Relaxed structures from a DFT study of Pt on Si's site next to interstitial Li in Si (Fd-3m)

They can include metastable forms and reference structures, such as a clean host or a free molecule. Learned potentials proposed many of the starting structures, and made any amorphous part.

A periodic cell (LiPtSi255, charge +1), relaxed in DD-r2SCAN (8.5% exact exchange):
257
Lattice="-10.8755 10.8755 10.8755 10.8755 -10.8755 10.8755 10.8755 10.8755 -10.8755" pbc="T T T"
Si 9.52 9.513 -9.514
Si 10.882 8.151 -8.152
Si 8.159 10.873 -8.151
Si 9.513 6.805 -6.79
Si 6.8 9.52 -6.788
Si 12.23 9.516 -6.79
Si 9.513 12.232 -6.787
Si 6.793 14.951 -6.787
Si 5.438 5.44 -5.434
Si 10.872 5.444 -5.437
Si 8.156 8.166 -5.422
Si 5.44 10.879 -5.428
Si 10.868 10.875 -5.423
Si 8.155 13.593 -5.427
Si 5.437 16.307 -5.423
Si 14.966 4.085 -4.085
Si 6.797 6.798 -4.072
Si 12.234 6.8 -4.079
Si 4.076 9.515 -4.078
Si 6.797 12.235 -4.061
Si 9.504 9.529 -4.049
Si 4.091 14.942 -4.049
Si 5.438 2.716 -2.717
Si 10.876 2.722 -2.721
Si 8.156 5.436 -2.719
Si 13.595 5.441 -2.723
Si 5.425 8.155 -2.714
Si 10.875 8.16 -2.713
Si 2.715 10.864 -2.715
Si 8.145 10.896 -2.675
Si 5.458 13.583 -2.675
Si 2.722 16.313 -2.714
Si 9.519 1.359 -1.361
Si 14.956 1.362 -1.36
Si 6.8 4.073 -1.36
Si 12.24 4.078 -1.363
Si 17.67 4.075 -1.363
Si 4.071 6.772 -1.37
Si 9.518 6.792 -1.361
Si 6.78 9.514 -1.335
Si 4.074 12.219 -1.336
Si 5.432 0.001 -0.002
Si 10.88 0.005 0
Si 16.321 0.008 -0.001
Si 2.712 2.712 -0.001
Si 8.159 2.717 0.001
Si 13.596 2.721 0
Si 19.02 2.707 -0.003
Si 5.432 5.426 -0.002
Si 10.877 5.436 -0.001
Si 16.311 5.435 -0.001
Si 2.607 8.046 -0.043
Si 8.15 8.149 -0.006
Si 2.71 13.588 -0.006
Si 5.312 10.752 0.065
Pt 6.793 12.232 1.141
Si 3.927 9.366 1.318
Si 9.494 9.541 1.326
Si 4.102 14.932 1.326
Si 4.073 -1.356 1.36
Si 9.52 -1.353 1.359
Si 14.972 -1.341 1.364
Si 1.354 1.357 1.361
Si 6.796 1.358 1.357
Si 12.239 1.362 1.361
Si 17.671 1.358 1.364
Si 4.073 4.069 1.359
Si 9.522 4.074 1.359
Si 14.95 4.083 1.361
Si 1.297 6.735 1.369
Si 6.798 6.784 1.352
Si 12.226 6.808 1.355
Si 1.346 12.236 1.352
Si 1.369 17.664 1.355
Si 8.111 10.956 2.637
Si 5.516 13.549 2.637
Si 5.439 -2.713 2.715
Si 10.885 -2.706 2.718
Si 16.319 -2.712 2.723
Si 2.713 0 2.723
Si 8.158 0.002 2.718
Si 13.6 0.007 2.723
Si -0.007 2.712 2.723
Si 5.435 2.714 2.719
Si 10.881 2.718 2.724
Si 16.311 2.722 2.724
Si 2.708 5.421 2.718
Si 8.156 5.429 2.716
Si 13.588 5.445 2.723
Si -0.018 8.146 2.718
Si 5.42 8.117 2.717
Si 10.86 8.178 2.716
Li 5.384 10.823 2.659
Si 2.678 10.859 2.717
Si -0.01 13.594 2.716
Si -2.72 16.32 2.724
Si 2.739 16.298 2.716
Si 9.525 -4.06 4.085
Si 14.961 -4.073 4.082
Si 6.796 -1.355 4.076
Si 12.239 -1.351 4.082
Si 4.074 1.357 4.081
Si 9.518 1.36 4.079
Si 14.957 1.362 4.087
Si 1.353 4.069 4.084
Si 6.798 4.072 4.076
Si 12.243 4.075 4.085
Si -1.37 6.791 4.084
Si 4.063 6.778 4.089
Si 9.524 6.789 4.064
Si 14.954 6.793 4.086
Si -4.081 9.512 4.081
Si 1.339 9.501 4.09
Si 6.838 9.494 4.081
Si -1.367 12.236 4.076
Si 4.055 12.276 4.082
Si -4.078 14.957 4.079
Si 1.351 14.962 4.065
Si 10.878 -5.435 5.435
Si 2.719 -2.721 5.435
Si 8.154 -2.712 5.436
Si 13.594 -2.719 5.437
Si 5.437 0.001 5.437
Si 10.876 0.001 5.441
Si 2.716 2.716 5.443
Si 8.157 2.716 5.438
Si -0.002 5.437 5.439
Si 5.438 5.427 5.436
Si 10.881 5.435 5.439
Si -2.722 8.154 5.443
Si 2.713 8.151 5.441
Si -5.437 10.875 5.438
Si -0.012 10.876 5.437
Si 5.433 10.872 5.44
Si 10.862 10.882 5.408
Si -2.722 13.595 5.438
Si 5.444 16.3 5.408
Si 13.604 2.719 5.454
Si 8.188 8.133 5.451
Si 2.694 13.626 5.451
Si 9.519 -6.794 6.794
Si 6.799 -4.088 6.781
Si 12.234 -4.078 6.796
Si 4.079 -1.362 6.794
Si 9.509 -1.355 6.796
Si 1.357 1.359 6.806
Si 6.796 1.359 6.797
Si 12.234 1.36 6.803
Si -1.358 4.08 6.802
Si 4.08 4.074 6.799
Si 9.515 4.079 6.794
Si -4.079 6.795 6.807
Si 1.356 6.794 6.801
Si 6.789 6.794 6.795
Si 12.237 6.797 6.797
Si -1.364 9.518 6.799
Si 4.072 9.511 6.797
Si 9.522 9.529 6.791
Si -4.079 12.234 6.797
Si 1.356 12.227 6.795
Si 6.802 12.24 6.785
Si -6.794 14.948 6.796
Si -1.359 14.953 6.794
Si 13.586 -5.454 8.147
Si 8.151 -5.442 8.15
Si 5.437 -2.727 8.147
Si 10.859 -2.727 8.147
Si 2.722 -0.001 8.156
Si 8.153 0.001 8.158
Si 0.002 2.73 8.166
Si 5.44 2.718 8.158
Si 10.873 2.719 8.157
Si -2.708 5.44 8.166
Si 2.729 5.442 8.153
Si 8.159 5.439 8.155
Si -5.439 8.16 8.156
Si 0.004 8.167 8.153
Si 5.442 8.161 8.156
Si 10.878 8.158 8.153
Si -2.721 10.878 8.158
Si 2.722 10.88 8.156
Si 8.154 10.876 8.151
Si 5.438 13.592 8.151
Si 12.227 -6.808 9.514
Si 4.08 -4.08 9.514
Si 9.505 -4.086 9.514
Si 1.364 -1.358 9.516
Si 6.796 -1.366 9.511
Si 12.209 -1.366 9.505
Si 4.081 1.357 9.516
Si 9.51 1.363 9.516
Si 1.374 4.089 9.515
Si 6.796 4.082 9.515
Si 12.229 4.081 9.514
Si -6.796 6.801 9.517
Si -1.349 6.812 9.515
Si 4.084 6.803 9.516
Si 9.515 6.803 9.513
Si -4.081 9.519 9.516
Si 1.365 9.522 9.516
Si 6.8 9.519 9.515
Si -6.804 12.234 9.511
Si 9.513 12.233 9.513
Si -1.363 1.39 9.551
Si -4.048 4.074 9.552
Si 10.835 -5.478 10.869
Si 2.72 -2.718 10.875
Si 8.15 -2.725 10.874
Si 0.01 0.015 10.87
Si 5.438 -0.005 10.873
Si 10.863 -0.005 10.874
Si 2.728 2.723 10.873
Si 8.155 2.722 10.876
Si -5.423 5.447 10.87
Si 5.442 5.443 10.876
Si 10.873 5.44 10.874
Si 0.075 5.513 10.862
Si -8.156 8.158 10.875
Si -2.715 8.166 10.873
Si 2.749 8.188 10.874
Si 8.158 8.159 10.876
Si 10.872 10.874 10.874
Si -2.6 2.836 10.987
Si 9.492 -6.821 12.24
Si 6.794 -4.084 12.237
Si 4.082 -1.364 12.236
Si 9.506 -1.364 12.234
Si 1.37 1.366 12.235
Si 6.795 1.358 12.233
Si 4.084 4.083 12.234
Si 9.511 4.085 12.235
Si -1.243 4.195 12.246
Si -4.072 6.808 12.235
Si 1.406 6.844 12.24
Si 6.799 6.802 12.237
Si 8.149 -5.445 13.598
Si 5.437 -2.725 13.598
Si 2.725 0.002 13.59
Si 8.152 -0.002 13.594
Si 0.026 2.743 13.59
Si 5.439 2.721 13.594
Si 2.731 5.448 13.594
Si -2.695 5.464 13.589
Si 1.358 -1.354 14.945
Si -1.376 1.387 14.91
Si -4.052 4.061 14.909
Si -6.792 6.796 14.945
Si 4.082 1.358 14.952
Si 1.378 4.088 14.96
Si 2.716 -2.718 16.311
Si -2.713 2.725 16.304
Si 2.726 2.717 16.312
Si 4.075 -1.358 17.67
Si 1.35 1.362 17.657
Si 2.71 -0.001 19.022
Si -0.005 2.713 19.025
Si 1.358 -1.358 20.39

A periodic cell (LiPtSi255, charge -1, net moment 2 μB), relaxed in DD-r2SCAN (8.5% exact exchange):
257
Lattice="-10.8755 10.8755 10.8755 10.8755 -10.8755 10.8755 10.8755 10.8755 -10.8755" pbc="T T T"
Si 9.565 9.474 -9.474
Li 12.198 9.509 -9.509
Si 8.178 10.847 -8.163
Si 10.81 8.067 -8.066
Si 6.795 9.52 -6.796
Si 12.236 9.51 -6.784
Si 9.515 12.233 -6.812
Si 9.484 6.722 -6.722
Si 10.877 5.396 -5.396
Si 8.143 8.155 -5.425
Si 5.434 10.872 -5.434
Si 10.869 10.88 -5.441
Si 9.511 4.051 -4.051
Si 14.952 4.078 -4.078
Si 6.789 6.793 -4.069
Si 12.233 6.794 -4.071
Si 4.074 9.518 -4.075
Si 9.516 9.515 -4.078
Si 6.798 12.235 -4.082
Si 5.426 2.714 -2.714
Si 10.877 2.703 -2.702
Si 16.316 2.724 -2.724
Si 8.152 5.432 -2.711
Si 13.594 5.438 -2.715
Si 5.432 8.157 -2.713
Si 10.872 8.156 -2.716
Si 8.156 10.876 -2.72
Si 5.438 13.592 -2.722
Si 4.053 1.361 -1.361
Si 9.512 1.352 -1.352
Si 14.965 1.359 -1.359
Si 6.788 4.075 -1.356
Si 12.237 4.075 -1.355
Si 4.074 6.796 -1.359
Si 9.514 6.795 -1.357
Si 6.797 9.516 -1.36
Si 4.078 12.234 -1.361
Si 1.358 14.955 -1.359
Si 4.11 17.636 -1.385
Si 2.742 19.001 -0.074
Si 5.423 0.006 -0.006
Si 10.878 0 0
Si 16.332 0.002 -0.001
Pt 21.61 0.024 -0.023
Si 2.686 2.699 0.013
Si 8.151 2.718 0.002
Si 13.603 2.717 0
Si 5.431 5.437 0.004
Si 10.876 5.436 0.002
Si 2.716 8.155 0.002
Si 8.155 8.157 0.002
Si 5.437 10.875 0
Si 10.872 10.876 0.002
Si 2.716 13.593 -0.003
Si 5.45 16.298 0.001
Si 1.293 1.31 1.304
Si 17.715 1.354 1.341
Si 4.062 4.074 1.35
Si 4.074 -1.361 1.361
Si 9.514 -1.352 1.352
Si 14.965 -1.356 1.356
Si 6.789 1.358 1.359
Si 12.239 1.36 1.358
Si 9.513 4.077 1.361
Si 14.964 4.075 1.36
Si 1.355 6.793 1.357
Si 6.794 6.797 1.359
Si 12.236 6.795 1.362
Si -1.36 9.514 1.361
Si 4.077 9.515 1.359
Si 9.515 9.515 1.361
Si 1.355 12.234 1.356
Si 6.798 12.233 1.359
Si 4.077 14.949 1.358
Si -1.36 14.954 1.361
Si 1.36 17.659 1.366
Si 5.434 -2.718 2.719
Si 10.878 -2.704 2.704
Si 16.317 -2.72 2.72
Si 8.154 0.004 2.716
Si 13.602 0 2.716
Si 0.009 2.701 2.699
Si 5.437 2.731 2.713
Si 10.877 2.718 2.717
Si 16.338 2.705 2.702
Si 2.716 5.436 2.719
Si 8.158 5.442 2.72
Si 13.599 5.433 2.717
Si 0.001 8.155 2.72
Si 5.438 8.157 2.72
Si 10.877 8.156 2.721
Si -2.72 10.874 2.719
Si 2.712 10.874 2.713
Si 8.157 10.876 2.721
Si -0.003 13.592 2.72
Si 5.436 13.593 2.716
Si 2.721 16.308 2.723
Si 2.742 0.074 2.75
Si 4.079 -4.08 4.08
Si 9.516 -4.055 4.055
Si 14.954 -4.077 4.077
Si 6.796 -1.356 4.076
Si 12.239 -1.356 4.074
Si 4.11 1.385 4.115
Si 9.515 1.361 4.077
Si 14.966 1.36 4.07
Si -4.074 4.075 4.072
Si 1.349 4.076 4.07
Si 6.797 4.084 4.079
Si 12.235 4.078 4.076
Si -1.361 6.794 4.075
Si 4.076 6.796 4.077
Si 9.515 6.801 4.082
Si 1.36 9.514 4.08
Si 6.797 9.516 4.081
Si -1.362 12.232 4.081
Si 4.069 12.232 4.069
Si 1.357 14.947 4.082
Si 5.438 -5.438 5.438
Si 10.872 -5.405 5.405
Si 16.308 -5.44 5.44
Si 2.721 -2.723 5.444
Si 8.156 -2.714 5.433
Si 13.594 -2.717 5.438
Si 10.876 0.001 5.435
Si -2.714 2.714 5.431
Si 2.712 2.732 5.443
Si 8.157 2.722 5.438
Si 13.599 2.715 5.429
Si 0.002 5.439 5.437
Si 5.44 5.444 5.441
Si 10.877 5.439 5.437
Si -2.718 8.156 5.434
Si 2.724 8.158 5.442
Si 8.164 8.167 5.446
Si 13.591 8.157 5.44
Si 0 10.874 5.44
Si 5.427 10.88 5.425
Si -2.724 13.587 5.444
Si 2.719 13.591 5.438
Si 5.45 -0.001 5.453
Si 9.512 -6.749 6.749
Si 14.947 -6.798 6.799
Si 6.795 -4.071 6.795
Si 12.234 -4.076 6.794
Si 4.077 -1.358 6.803
Si 9.517 -1.358 6.796
Si 1.358 1.36 6.796
Si 6.805 1.362 6.806
Si 12.237 1.361 6.794
Si -1.36 4.078 6.793
Si 4.079 4.085 6.801
Si 9.515 4.083 6.797
Si 14.955 4.075 6.791
Si -4.078 6.797 6.792
Si 1.359 6.799 6.798
Si 6.802 6.804 6.8
Si 12.225 6.806 6.8
Si -1.362 9.515 6.798
Si 4.089 9.516 6.801
Si 9.514 9.53 6.813
Si -4.088 12.232 6.801
Si 1.362 12.231 6.801
Si 6.784 12.235 6.779
Si 10.85 -8.096 8.097
Si 8.151 -5.431 8.148
Si 13.588 5.432 8.144
Si -5.439 8.163 8.145
Si 8.166 10.925 8.148
Si 13.588 -5.44 8.161
Si 5.436 -2.716 8.159
Si 10.874 -2.72 8.155
Si 2.716 0.003 8.158
Si 8.161 0 8.161
Si 13.59 0 8.159
Si 0 2.722 8.155
Si 5.438 2.722 8.159
Si 10.876 2.721 8.154
Si -2.718 5.438 8.154
Si 2.724 5.447 8.161
Si 8.161 5.444 8.161
Si 0.001 8.159 8.158
Si 5.462 8.173 8.17
Si 10.885 8.176 8.174
Si -2.724 10.874 8.158
Si 2.727 10.875 8.159
Si 9.544 -9.443 9.443
Si 6.784 -6.779 9.516
Si 12.225 -6.806 9.506
Si 4.069 -4.069 9.519
Si 9.515 -4.081 9.514
Si 1.355 -1.356 9.517
Si 6.798 -1.359 9.518
Si 12.232 -1.361 9.517
Si -1.357 1.359 9.514
Si 4.078 1.361 9.517
Si 9.518 1.361 9.517
Si -4.07 4.069 9.513
Si 1.362 4.082 9.515
Si 6.798 4.083 9.516
Si -1.36 6.799 9.515
Si 4.09 6.806 9.516
Si 9.515 6.812 9.518
Si -4.087 9.517 9.517
Si 1.364 9.517 9.516
Si 6.839 9.535 9.522
Si 12.168 9.572 9.565
Si 8.166 -8.148 10.826
Si 5.427 -5.425 10.871
Si 10.874 -5.444 10.872
Si 2.712 -2.713 10.877
Si 8.157 -2.721 10.876
Si 5.437 0 10.876
Si 10.872 -0.001 10.875
Si -2.714 2.715 10.876
Si 2.715 2.717 10.876
Si 8.156 2.72 10.875
Si 0.001 5.441 10.874
Si 5.434 5.434 10.879
Si 10.869 5.441 10.871
Si -2.722 8.16 10.872
Si 2.727 8.16 10.875
Si 8.178 8.164 10.904
Si 9.514 -6.813 12.221
Si 6.797 -4.081 12.235
Si 4.077 -1.359 12.237
Si 1.356 1.359 12.236
Si 6.797 1.36 12.235
Si -1.358 4.08 12.234
Si 4.074 4.075 12.234
Si -4.08 6.8 12.232
Si 1.363 6.801 12.231
Si 6.795 6.796 12.231
Si 8.164 -5.446 13.584
Si 5.438 -2.72 13.594
Si 2.716 -0.001 13.596
Si -0.002 2.72 13.596
Si 5.432 2.714 13.594
Si -2.72 5.443 13.589
Si 2.718 5.438 13.593
Si 8.143 5.425 13.596
Si -4.08 4.081 14.947
Si 4.076 -4.077 14.955
Si 1.355 -1.357 14.958
Si 6.794 -1.358 14.954
Si -1.361 1.362 14.956
Si 4.074 1.359 14.955
Si 1.358 4.082 14.952
Si 6.789 4.069 14.958
Si 5.44 -5.441 16.307
Si -0.002 0.004 16.319
Si 5.431 -0.004 16.314
Si -2.724 2.727 16.307
Si 2.712 2.715 16.315
Si 4.062 -1.349 17.678
Si 1.35 1.369 17.681
Si 2.686 -0.012 19.053

A periodic cell (LiPtSi255, charge +1), relaxed in r2SCAN:
257
Lattice="-10.8885 10.8885 10.8885 10.8885 -10.8885 10.8885 10.8885 10.8885 -10.8885" pbc="T T T"
Si 9.531 9.524 -9.526
Si 10.894 8.161 -8.162
Si 8.168 10.887 -8.161
Si 9.524 6.813 -6.799
Si 6.807 9.531 -6.797
Si 12.245 9.528 -6.798
Si 9.524 12.246 -6.796
Si 6.802 14.969 -6.796
Si 5.444 5.446 -5.44
Si 10.885 5.451 -5.443
Si 8.165 8.176 -5.429
Si 5.447 10.892 -5.434
Si 10.882 10.888 -5.43
Si 8.165 13.609 -5.433
Si 5.443 16.326 -5.43
Si 14.984 4.09 -4.089
Si 6.805 6.806 -4.076
Si 12.249 6.808 -4.084
Si 4.081 9.526 -4.082
Si 9.516 9.541 -4.055
Si 6.805 12.25 -4.067
Si 4.096 14.961 -4.055
Si 5.444 2.719 -2.721
Si 10.888 2.726 -2.723
Si 8.166 5.442 -2.722
Si 13.611 5.447 -2.725
Si 5.432 8.165 -2.717
Si 10.887 8.17 -2.717
Si 2.719 10.877 -2.717
Si 8.155 10.909 -2.679
Si 5.464 13.6 -2.679
Si 2.725 16.332 -2.717
Si 9.529 1.36 -1.362
Si 14.974 1.364 -1.362
Si 6.807 4.078 -1.361
Si 12.254 4.082 -1.364
Si 17.691 4.08 -1.364
Si 4.076 6.781 -1.371
Si 9.53 6.8 -1.363
Si 6.789 9.526 -1.336
Si 4.08 12.234 -1.337
Si 5.439 0.001 -0.002
Si 10.893 0.005 0.001
Si 16.34 0.008 -0.001
Si 2.715 2.716 -0.001
Si 8.169 2.721 0.001
Si 13.612 2.724 0.001
Si 19.043 2.711 -0.003
Si 5.439 5.432 -0.002
Si 10.89 5.443 -0.001
Si 16.331 5.442 -0.001
Si 2.612 8.057 -0.042
Si 8.16 8.159 -0.006
Si 2.713 13.605 -0.006
Si 5.326 10.773 0.066
Pt 6.805 12.25 1.153
Si 3.936 9.382 1.316
Si 9.507 9.551 1.329
Si 4.106 14.951 1.329
Si 4.078 -1.358 1.362
Si 9.531 -1.355 1.361
Si 14.989 -1.343 1.366
Si 1.355 1.358 1.363
Si 6.804 1.36 1.359
Si 12.254 1.363 1.363
Si 17.692 1.36 1.365
Si 4.078 4.074 1.36
Si 9.533 4.079 1.361
Si 14.968 4.087 1.362
Si 1.299 6.744 1.371
Si 6.806 6.793 1.354
Si 12.241 6.815 1.356
Si 1.347 12.251 1.354
Si 1.37 17.686 1.356
Si 8.122 10.964 2.643
Si 5.517 13.565 2.643
Si 5.445 -2.716 2.718
Si 10.898 -2.71 2.722
Si 16.339 -2.715 2.727
Si 2.716 0 2.726
Si 8.168 0.001 2.721
Si 13.617 0.006 2.727
Si -0.007 2.715 2.726
Si 5.442 2.718 2.722
Si 10.894 2.721 2.727
Si 16.33 2.725 2.728
Si 2.711 5.427 2.721
Si 8.166 5.435 2.719
Si 13.605 5.451 2.727
Si 5.427 8.128 2.72
Si -0.018 8.156 2.721
Si 10.874 8.185 2.719
Li 5.393 10.838 2.666
Si 2.682 10.872 2.72
Si -0.01 13.611 2.719
Si -2.724 16.339 2.727
Si 2.74 16.319 2.719
Si 9.536 -4.066 4.088
Si 14.979 -4.078 4.087
Si 6.804 -1.357 4.081
Si 12.254 -1.353 4.087
Si 4.08 1.359 4.085
Si 9.529 1.362 4.084
Si 14.974 1.364 4.092
Si 1.355 4.074 4.089
Si 6.806 4.077 4.081
Si 12.257 4.08 4.09
Si -1.371 6.799 4.089
Si 4.068 6.787 4.094
Si 9.535 6.797 4.07
Si 14.972 6.801 4.09
Si -4.086 9.524 4.085
Si 1.341 9.512 4.094
Si 6.848 9.503 4.089
Si -1.368 12.251 4.081
Si 4.057 12.293 4.089
Si -4.083 14.974 4.084
Si 1.352 14.98 4.07
Si 10.891 -5.442 5.441
Si 2.723 -2.724 5.442
Si 8.164 -2.716 5.442
Si 13.61 -2.722 5.444
Si 5.443 0.001 5.444
Si 10.89 0 5.448
Si 2.72 2.719 5.448
Si 8.167 2.719 5.444
Si -0.002 5.443 5.445
Si 5.445 5.433 5.443
Si 10.894 5.441 5.445
Si -2.726 8.164 5.449
Si 2.716 8.161 5.447
Si -5.444 10.888 5.444
Si -0.012 10.889 5.443
Si 5.44 10.885 5.447
Si 10.876 10.895 5.416
Si -2.726 13.612 5.445
Si 5.45 16.32 5.415
Si 13.62 2.722 5.46
Si 8.198 8.14 5.46
Si 2.695 13.643 5.46
Si 9.529 -6.803 6.801
Si 6.807 -4.093 6.79
Si 12.249 -4.083 6.804
Si 4.084 -1.363 6.802
Si 9.521 -1.358 6.804
Si 1.36 1.36 6.813
Si 6.804 1.361 6.805
Si 12.249 1.362 6.812
Si -1.36 4.085 6.81
Si 4.085 4.079 6.806
Si 9.526 4.084 6.802
Si -4.084 6.804 6.814
Si 1.358 6.802 6.809
Si 6.796 6.801 6.805
Si 12.252 6.805 6.805
Si -1.366 9.529 6.807
Si 4.077 9.522 6.805
Si 9.534 9.54 6.8
Si -4.084 12.249 6.805
Si 1.356 12.241 6.805
Si 6.81 12.255 6.793
Si -6.802 14.965 6.804
Si -1.361 14.971 6.802
Si 13.602 -5.46 8.157
Si 8.16 -5.449 8.159
Si 5.443 -2.73 8.157
Si 10.872 -2.73 8.157
Si 2.725 -0.001 8.166
Si 8.163 0 8.167
Si 0.004 2.734 8.174
Si 5.446 2.721 8.167
Si 10.886 2.722 8.167
Si -2.711 5.448 8.175
Si 2.733 5.449 8.163
Si 8.169 5.444 8.165
Si -5.446 8.169 8.166
Si 0.004 8.177 8.163
Si 5.448 8.17 8.166
Si 10.891 8.168 8.163
Si -2.724 10.891 8.168
Si 2.725 10.893 8.166
Si 8.163 10.889 8.161
Si 5.445 13.608 8.161
Si 12.241 -6.816 9.525
Si 4.085 -4.084 9.525
Si 9.516 -4.091 9.525
Si 1.365 -1.359 9.528
Si 6.804 -1.367 9.522
Si 12.224 -1.368 9.517
Si 4.086 1.359 9.527
Si 9.522 1.364 9.527
Si 1.376 4.094 9.526
Si 6.804 4.086 9.527
Si 12.244 4.086 9.525
Si -6.804 6.809 9.528
Si -1.351 6.82 9.526
Si 4.089 6.811 9.528
Si 9.526 6.81 9.524
Si -4.086 9.531 9.527
Si 1.366 9.534 9.528
Si 6.808 9.531 9.527
Si -6.812 12.249 9.522
Si 9.524 12.247 9.524
Si -1.363 1.392 9.559
Si -4.052 4.08 9.56
Si 10.849 -5.484 10.882
Si 2.724 -2.721 10.888
Si 8.159 -2.728 10.887
Si 0.009 0.015 10.883
Si 5.444 -0.005 10.886
Si 10.876 -0.005 10.887
Si 2.731 2.727 10.886
Si 8.164 2.725 10.889
Si 5.448 5.449 10.889
Si 10.886 5.446 10.887
Si -5.429 5.453 10.883
Si 0.074 5.519 10.876
Si -8.166 8.168 10.888
Si -2.718 8.175 10.886
Si 2.753 8.197 10.887
Si 8.167 8.169 10.889
Si 10.885 10.887 10.887
Si -2.606 2.837 10.993
Si 9.517 -1.366 12.249
Si 1.371 1.368 12.249
Si 6.803 1.36 12.248
Si 4.088 4.088 12.249
Si 9.522 4.09 12.249
Si -4.077 6.816 12.25
Si 9.504 -6.829 12.255
Si 6.802 -4.088 12.251
Si 4.086 -1.365 12.25
Si -1.248 4.196 12.256
Si 6.807 6.81 12.251
Si 1.408 6.852 12.254
Si 8.159 -5.451 13.614
Si 5.444 -2.728 13.614
Si 2.728 0.002 13.606
Si 8.161 -0.002 13.611
Si 0.024 2.745 13.604
Si 5.445 2.724 13.61
Si -2.699 5.468 13.604
Si 2.734 5.454 13.61
Si -1.378 1.386 14.928
Si -4.059 4.066 14.927
Si 1.36 -1.356 14.963
Si 4.087 1.36 14.97
Si 1.378 4.093 14.977
Si -6.8 6.805 14.963
Si 2.719 -2.721 16.331
Si -2.717 2.728 16.322
Si 2.728 2.721 16.331
Si 4.08 -1.36 17.691
Si 1.352 1.364 17.678
Si 2.714 -0.001 19.045
Si -0.005 2.717 19.048
Si 1.359 -1.359 20.414
